formula  space group  case  method  metastable transition level above valence band (-1/-2) [eV]  metastable transition level below conduction band (-1/-2) [eV]  metastable transition level above valence band (-2/-3) [eV]  metastable transition level below conduction band (-2/-3) [eV]
o-HfO2  Pca21  complex formed by a F dopant on an O site and an O vacancy (F_{O}–V_{O})  HSE06  5.36  0.73  5.29  0.80